Relaxed structures from a DFT study of Mg on Al's site at the As core of the 90° Shockley partial in AlAs (F-43m)

They can include metastable forms and reference structures, such as a clean host or a free molecule. Learned potentials proposed many of the starting structures, and made any amorphous part.

The defect in the dipole's cell (Al287As288Mg, charge -1), relaxed in r2SCAN:
576
Lattice="19.6482 -19.728 0.0167 22.0094 19.728 -0.0284 0 0 16.0645" pbc="T T T"
Al 22.733 -16.02 0.011
As 15.678 -13.556 0.011
Al 18.006 -12.733 0.011
As 10.989 -10.26 0.023
As 17.975 -10.27 0.008
Al 20.3 -9.45 0.006
As 20.326 -6.988 0.011
Al 22.644 -6.162 0.009
Al 29.56 -6.236 0.032
Al 8.611 -6.119 0.017
As 29.599 -3.755 0.007
As 8.518 -3.664 0.017
As 22.794 -3.696 0.001
Al 3.813 -2.859 0.01
Al 18.216 -2.871 -0.001
Al 1.098 0.419 0.013
Al 7.931 0.406 0.037
As 35.472 2.833 0.012
As 21.202 2.875 -0.006
Al 23.53 3.715 -0.008
Al 37.797 3.709 -0.013
Al 16.69 3.755 -0.003
As 30.652 6.126 0.042
As 16.756 6.196 0.005
As 23.638 6.174 -0.001
Al 19.051 7.001 0
Al 25.966 6.994 0.006
Al 32.989 6.979 0.006
As 12.166 9.393 0.003
As 19.069 9.453 0.005
As 26.001 9.458 0.001
Al 14.458 10.211 0.034
Al 21.367 10.284 -0.004
Al 28.327 10.286 0.013
As 21.327 12.744 -0.008
As 28.3 12.75 -0.006
Al 16.735 13.478 0.007
Al 23.632 13.571 -0.012
As 23.512 16.03 -0.024
Al 18.879 16.828 -0.022
As 3.435 -0.413 0.071
Al 30.635 3.644 0.104
As 14.46 12.658 0.092
Al 31.914 -3.032 0.223
Al 13.981 0.611 0.248
As 32.474 -0.617 0.745
Al 11.653 0.605 1.359
As 34.776 -0.621 1.752
As 12.26 -3.574 1.857
As 28.851 -0.472 1.941
Al 24.38 0.428 1.932
As 10.97 2.93 1.919
As 16.976 -16.842 2.014
Al 19.291 -16.013 2.018
As 19.174 -13.556 2.016
As 26.067 -13.522 1.989
Al 14.477 -12.759 2.021
Al 21.488 -12.734 2.013
As 14.473 -10.277 2.015
As 21.453 -10.275 2.01
As 28.339 -10.274 1.993
Al 30.659 -9.529 2.01
Al 9.828 -9.394 2.035
Al 16.812 -9.447 2.018
Al 23.763 -9.447 2.007
As 30.645 -7.095 2.036
As 16.85 -6.978 2.022
As 23.788 -6.99 2.008
As 9.841 -6.902 2.023
Al 19.187 -6.16 2.018
Al 26.104 -6.19 1.996
Al 12.191 -6.057 1.952
As 5.032 -3.665 2.026
As 19.332 -3.697 2.019
As 26.198 -3.723 1.998
Al 35.145 -3.056 2.018
Al 21.674 -2.86 2.003
Al 28.508 -2.939 2.006
Al 14.705 -2.817 1.984
As 22.028 -0.408 1.986
Al 17.551 0.406 2.03
Al 39.317 0.432 1.97
As 4.227 2.873 1.999
As 17.773 2.867 2.005
As 24.698 2.881 1.992
Al 34.194 3.587 2.022
Al 20.074 3.704 2.006
Al 27.062 3.69 2.004
Al 6.492 3.759 1.962
Al 13.24 3.783 1.972
As 34.148 6.085 2.004
As 13.304 6.214 2.011
As 20.182 6.163 2.008
As 27.141 6.159 2.011
Al 8.719 7.015 1.955
Al 15.608 6.981 2.016
Al 22.489 7.001 2.007
As 15.619 9.424 2.035
As 22.525 9.464 2.006
As 29.515 9.455 2.023
Al 17.911 10.248 2.017
Al 24.84 10.295 2.007
As 17.884 12.703 2.023
As 24.814 12.759 1.999
Al 20.166 13.547 2.005
Al 27.133 13.599 2.004
As 20.038 16.007 1.988
Al 22.323 16.852 1.984
As 21.987 19.306 1.985
Al 32.936 -6.318 2.127
Al 7.358 -2.787 2.059
As 15.277 -0.425 2.061
Al 4.644 0.428 2.054
Al 29.486 6.97 2.053
As 7.023 -0.34 2.178
As 31.764 2.785 2.157
As 32.887 -3.877 2.265
Al 31.08 0.409 2.479
As 11.798 -0.389 3.675
Al 11.204 -2.758 3.928
As 38.112 -0.424 3.92
Al 27.706 0.416 3.896
Al 35.732 0.413 3.888
Al 9.868 3.785 3.949
As 20.443 -16.849 4.024
Al 22.746 -16.02 4.027
As 15.677 -13.565 4.023
As 22.632 -13.564 4.021
Al 18.006 -12.738 4.022
Al 24.933 -12.738 4.014
As 10.99 -10.272 4.036
As 17.98 -10.277 4.02
As 24.887 -10.287 4.015
Al 20.304 -9.454 4.018
Al 27.195 -9.493 4.007
Al 13.315 -9.399 4.014
As 27.182 -7.052 4.014
As 20.341 -6.993 4.016
As 13.333 -6.909 3.993
Al 29.502 -6.345 4.025
Al 22.661 -6.164 4.013
Al 15.692 -6.122 4.026
Al 8.685 -6.001 4.035
As 29.487 -3.92 4.006
As 36.282 -3.777 4.049
As 15.803 -3.656 4.035
As 22.789 -3.702 4.009
As 8.715 -3.486 4.038
Al 3.794 -2.867 4.024
Al 18.187 -2.852 4.022
Al 25.11 -2.882 4.003
As 3.443 -0.417 4.016
As 25.405 -0.422 3.975
Al 1.123 0.426 3.998
Al 14.098 0.383 4.037
Al 20.925 0.422 4.026
As 28.214 2.844 4.033
As 14.332 2.851 3.963
As 21.214 2.877 4.011
As 35.449 2.858 4.01
As 7.565 3.015 3.996
Al 16.627 3.681 4.006
Al 23.541 3.713 4.003
Al 37.792 3.701 3.987
As 16.729 6.139 4.02
As 9.86 6.23 3.958
As 23.651 6.179 4.011
Al 12.16 7.008 4.008
Al 19.029 6.968 4.015
Al 25.977 7.01 4.014
Al 32.989 6.964 4.02
As 12.155 9.443 4.018
As 19.062 9.425 4.018
As 26.023 9.482 4.013
Al 14.467 10.2 4.048
Al 21.359 10.269 4.015
Al 28.354 10.328 4.022
As 21.328 12.729 4.01
As 28.361 12.814 4.008
Al 16.725 13.492 4.033
Al 23.628 13.562 4.006
As 23.499 16.02 3.993
Al 18.877 16.848 3.986
As 18.583 -0.41 4.079
As 30.647 6.113 4.083
As 14.455 12.637 4.093
Al 30.621 3.629 4.153
Al 31.7 -3.054 4.27
Al 8.047 0.616 4.27
As 31.187 -0.629 4.804
Al 10.369 0.603 5.381
As 28.875 -0.619 5.779
As 34.802 -0.486 5.929
Al 39.298 0.421 5.937
As 10.981 2.934 5.936
As 16.956 -16.852 6.025
Al 19.278 -16.023 6.031
As 19.165 -13.564 6.032
As 26.065 -13.522 6.037
Al 14.512 -12.721 6.031
Al 21.482 -12.742 6.031
As 14.489 -10.251 6.018
As 21.444 -10.283 6.029
As 28.341 -10.274 6.019
Al 23.754 -9.457 6.023
Al 30.655 -9.508 6.044
Al 9.829 -9.398 6.043
Al 16.825 -9.439 6.026
As 30.643 -7.069 6.036
As 16.862 -6.978 6.018
As 23.772 -7.003 6.023
As 9.84 -6.906 6.039
Al 19.196 -6.16 6.019
Al 26.088 -6.219 6.032
Al 12.189 -6.058 6.023
As 26.157 -3.763 6.021
As 5.008 -3.696 6.024
As 19.34 -3.702 6.018
As 12.25 -3.571 6.023
Al 28.47 -3.045 6.01
Al 35.12 -2.954 6.04
Al 21.68 -2.865 6.019
Al 7.322 -2.803 6.03
As 22.043 -0.417 6.025
Al 24.361 0.44 6.003
As 4.218 2.878 6.025
As 17.75 2.863 6.021
As 24.683 2.891 6.018
Al 13.273 3.713 5.978
Al 20.064 3.693 6.017
Al 27.033 3.714 6.016
Al 6.492 3.759 6.03
As 13.299 6.161 5.995
As 20.176 6.155 6.024
As 27.132 6.178 6.027
As 34.195 6.162 6.026
Al 8.721 7.01 5.981
Al 15.597 6.964 6.028
Al 22.486 6.991 6.019
As 22.521 9.453 6.022
As 29.51 9.47 6.036
Al 17.912 10.232 6.026
Al 24.836 10.282 6.021
As 17.893 12.684 6.022
As 24.804 12.743 6.014
Al 20.168 13.552 6.013
Al 27.122 13.577 6.011
As 20.039 16.016 5.997
Al 22.326 16.859 5.999
As 22.003 19.318 5.973
Al 32.945 -6.311 6.113
Al 14.666 -2.795 6.063
As 6.749 -0.407 6.102
Al 4.476 0.418 6.063
Al 17.384 0.416 6.073
Al 34.272 3.696 6.053
Al 29.475 6.991 6.066
As 15.616 9.41 6.05
As 32.905 -3.866 6.201
As 14.998 -0.351 6.186
As 31.942 2.833 6.175
Al 32.588 0.448 6.495
As 10.222 -0.404 7.681
Al 10.838 -2.782 7.937
Al 27.944 0.434 7.909
Al 35.955 0.394 7.891
As 20.432 -16.853 8.041
Al 22.733 -16.021 8.044
As 15.677 -13.557 8.042
As 22.633 -13.56 8.039
Al 18.006 -12.734 8.042
Al 24.925 -12.696 8.033
As 17.974 -10.271 8.038
As 24.9 -10.248 8.034
Al 20.299 -9.451 8.036
Al 13.325 -9.424 8.032
Al 27.216 -9.45 8.033
As 13.365 -6.952 8.009
As 20.325 -6.989 8.031
As 27.23 -6.997 8.04
Al 22.643 -6.162 8.026
Al 29.556 -6.232 8.047
Al 15.717 -6.148 8.031
As 36.278 -3.801 8.026
As 8.518 -3.665 8.05
As 15.854 -3.692 8.027
As 22.791 -3.697 8.027
Al 3.813 -2.859 8.042
Al 18.216 -2.871 8.032
Al 25.119 -2.869 8.027
As 18.589 -0.428 8.026
As 25.564 -0.417 7.95
As 38.261 -0.434 7.975
Al 1.098 0.419 8.046
Al 20.908 0.422 8.015
As 35.471 2.831 8.043
As 7.628 2.878 8.01
As 21.202 2.875 8.028
As 28.244 2.875 8
As 14.407 3.009 8.017
Al 23.53 3.715 8.026
Al 37.795 3.708 8.018
Al 9.884 3.767 7.951
Al 16.691 3.754 8.032
As 9.855 6.208 7.983
As 16.756 6.196 8.041
As 23.638 6.174 8.032
Al 12.168 6.963 8.001
Al 19.051 7.001 8.034
Al 25.966 6.994 8.038
Al 32.989 6.977 8.037
As 12.166 9.391 8.007
As 19.069 9.453 8.04
As 26.001 9.458 8.034
Al 21.367 10.284 8.03
Al 28.327 10.285 8.045
As 21.327 12.744 8.027
As 28.3 12.75 8.028
Al 16.736 13.476 8.02
Al 23.632 13.571 8.022
As 23.512 16.03 8.009
Al 18.88 16.828 8.01
As 10.989 -10.262 8.055
Al 8.611 -6.12 8.05
As 29.596 -3.751 8.055
As 3.435 -0.413 8.103
Al 7.931 0.406 8.07
Al 30.636 3.64 8.132
As 30.652 6.123 8.071
Al 14.457 10.211 8.056
As 14.46 12.657 8.094
Al 31.913 -3.034 8.272
Al 13.98 0.611 8.284
As 32.471 -0.617 8.783
Al 11.654 0.606 9.391
As 34.775 -0.623 9.785
As 12.261 -3.574 9.89
As 16.973 -16.844 10.046
Al 19.288 -16.015 10.05
As 19.17 -13.559 10.047
As 26.067 -13.526 10.022
Al 21.484 -12.737 10.046
As 14.474 -10.277 10.046
As 21.446 -10.279 10.041
As 28.341 -10.27 10.036
Al 30.667 -9.518 10.015
Al 16.813 -9.448 10.049
Al 23.755 -9.448 10.045
As 30.691 -7.121 9.96
As 23.759 -6.992 10.024
Al 19.192 -6.162 10.046
Al 26.075 -6.2 10.049
Al 12.193 -6.057 9.985
As 26.199 -3.727 10.028
Al 21.678 -2.865 10.036
Al 14.707 -2.816 10.018
As 28.849 -0.451 9.964
As 22.032 -0.412 10.018
Al 24.384 0.426 9.967
Al 39.315 0.431 10.003
As 4.226 2.87 10.031
As 10.97 2.93 9.952
As 17.773 2.868 10.04
As 24.701 2.879 10.024
Al 20.074 3.704 10.041
Al 27.065 3.687 10.035
Al 6.491 3.758 9.994
Al 13.237 3.793 10.003
As 34.149 6.087 10.036
As 13.296 6.226 10.039
As 20.181 6.164 10.042
As 27.143 6.157 10.042
Al 8.715 7.023 9.989
Al 15.602 6.987 10.047
Al 22.488 7.001 10.041
As 22.523 9.463 10.041
Al 17.903 10.251 10.048
Al 24.839 10.294 10.041
As 24.812 12.758 10.034
Al 20.155 13.546 10.036
Al 27.132 13.599 10.037
As 20.036 16.006 10.02
Al 22.321 16.85 10.016
As 21.985 19.304 10.016
Al 14.478 -12.758 10.053
Al 9.829 -9.394 10.068
As 16.853 -6.979 10.052
As 9.842 -6.902 10.056
Al 32.932 -6.329 10.132
As 5.031 -3.666 10.059
As 19.334 -3.699 10.05
Al 35.138 -3.061 10.051
Al 28.507 -2.916 10.062
Al 7.357 -2.787 10.092
As 15.277 -0.423 10.096
Al 4.643 0.426 10.086
Al 17.552 0.407 10.065
Al 34.194 3.589 10.054
Al 29.487 6.968 10.084
As 15.61 9.43 10.066
As 29.516 9.454 10.054
As 17.87 12.706 10.05
As 7.023 -0.34 10.21
As 31.766 2.789 10.187
As 32.887 -3.885 10.304
Al 31.078 0.416 10.516
As 11.798 -0.387 11.708
Al 27.712 0.419 11.934
Al 35.73 0.414 11.92
Al 24.919 -12.754 12.046
As 24.866 -10.315 12.047
Al 27.158 -9.479 12.039
Al 13.317 -9.397 12.047
As 27.084 -7.079 12.044
As 20.338 -6.996 12.049
As 13.337 -6.908 12.026
Al 22.659 -6.169 12.046
As 29.478 -3.881 12.025
As 22.792 -3.706 12.041
Al 25.117 -2.888 12.036
Al 11.205 -2.757 11.96
As 3.441 -0.419 12.049
As 25.412 -0.425 12.008
As 38.11 -0.425 11.952
Al 1.12 0.421 12.03
As 14.328 2.86 11.996
As 21.216 2.874 12.044
As 35.448 2.859 12.042
As 7.565 3.014 12.029
Al 16.625 3.686 12.038
Al 23.544 3.711 12.036
Al 37.791 3.7 12.02
Al 9.867 3.789 11.981
As 9.857 6.232 11.991
As 23.652 6.177 12.043
Al 12.154 7.025 12.04
Al 19.024 6.972 12.048
Al 25.979 7.006 12.047
As 12.141 9.457 12.048
As 26.024 9.479 12.045
Al 21.353 10.269 12.048
As 21.317 12.729 12.042
As 28.361 12.813 12.04
Al 23.621 13.56 12.038
As 23.497 16.018 12.026
Al 18.873 16.848 12.019
As 20.436 -16.856 12.056
Al 22.739 -16.029 12.059
As 15.676 -13.565 12.055
As 22.62 -13.578 12.053
Al 18.004 -12.74 12.054
As 10.991 -10.27 12.068
As 17.977 -10.278 12.052
Al 20.302 -9.456 12.051
Mg 29.505 -6.402 12.057
Al 15.698 -6.122 12.058
Al 8.685 -6.001 12.067
As 36.279 -3.776 12.082
As 15.806 -3.656 12.067
As 8.715 -3.486 12.071
Al 3.792 -2.87 12.057
Al 18.191 -2.854 12.054
As 18.587 -0.412 12.111
Al 14.097 0.39 12.069
Al 20.929 0.419 12.058
As 28.216 2.849 12.066
As 16.722 6.145 12.052
As 30.649 6.116 12.115
Al 32.991 6.967 12.051
As 19.053 9.429 12.051
Al 14.453 10.21 12.08
Al 28.354 10.327 12.054
As 14.44 12.645 12.124
Al 16.71 13.492 12.066
Al 30.623 3.632 12.185
Al 31.671 -3.042 12.299
Al 8.047 0.616 12.303
As 31.194 -0.608 12.844
Al 10.368 0.604 13.413
As 28.883 -0.6 13.824
As 28.343 -10.267 14.04
Al 26.063 -6.231 14.042
Al 28.476 -3.031 14.011
As 34.803 -0.481 13.963
Al 24.366 0.437 14.035
Al 39.296 0.42 13.969
As 10.98 2.936 13.967
Al 13.269 3.724 14.011
Al 20.064 3.693 14.047
As 13.291 6.174 14.031
Al 8.718 7.021 14.01
As 24.802 12.742 14.044
Al 20.157 13.552 14.047
Al 27.121 13.576 14.042
As 20.036 16.016 14.03
Al 22.324 16.857 14.032
As 22.001 19.316 14.007
As 16.953 -16.853 14.058
Al 19.276 -16.026 14.063
As 19.162 -13.567 14.065
As 26.065 -13.524 14.068
Al 14.514 -12.718 14.064
Al 21.478 -12.745 14.063
As 21.438 -10.287 14.062
As 14.491 -10.249 14.051
Al 23.748 -9.458 14.05
Al 30.663 -9.497 14.101
Al 9.83 -9.397 14.075
Al 16.827 -9.439 14.059
As 16.866 -6.978 14.053
As 23.745 -7.004 14.072
As 9.841 -6.905 14.071
Al 19.202 -6.162 14.056
Al 12.19 -6.057 14.054
As 26.163 -3.768 14.054
As 5.008 -3.697 14.056
As 19.344 -3.704 14.051
As 12.251 -3.571 14.055
Al 35.11 -2.952 14.07
Al 21.685 -2.87 14.051
Al 7.322 -2.804 14.062
Al 14.668 -2.794 14.094
As 6.748 -0.407 14.135
As 22.048 -0.42 14.058
Al 4.475 0.416 14.095
Al 17.384 0.416 14.103
As 4.217 2.876 14.057
As 17.749 2.864 14.05
As 24.686 2.889 14.051
Al 27.036 3.711 14.051
Al 34.274 3.703 14.086
Al 6.491 3.758 14.062
As 20.175 6.156 14.053
As 27.134 6.175 14.061
As 34.197 6.168 14.059
Al 15.591 6.971 14.062
Al 22.485 6.99 14.05
Al 29.476 6.992 14.098
As 15.607 9.417 14.083
As 22.52 9.453 14.052
As 29.511 9.47 14.069
Al 17.903 10.236 14.06
Al 24.835 10.281 14.052
As 17.879 12.687 14.06
As 30.693 -7.095 14.17
Al 32.947 -6.319 14.171
As 32.899 -3.867 14.221
As 14.998 -0.35 14.216
As 31.945 2.848 14.212
Al 32.592 0.466 14.528
As 10.222 -0.404 15.712
Al 27.95 0.431 15.946
Al 35.958 0.396 15.922
Al 27.216 -9.449 16.048
As 13.366 -6.952 16.041
Al 25.123 -2.868 16.049
Al 10.838 -2.782 15.968
As 25.568 -0.416 15.986
As 38.262 -0.434 16.009
Al 20.908 0.422 16.044
As 7.629 2.879 16.043
As 28.245 2.873 16.042
As 14.407 3.009 16.045
Al 9.884 3.768 15.982
As 9.854 6.209 16.012
As 20.432 -16.852 16.073
As 22.633 -13.559 16.071
Al 24.925 -12.695 16.061
As 24.9 -10.248 16.061
Al 13.325 -9.424 16.065
As 27.232 -6.996 16.058
Al 15.717 -6.147 16.064
As 36.275 -3.8 16.057
As 15.854 -3.692 16.059
As 18.589 -0.428 16.057
Al 12.168 6.965 16.051
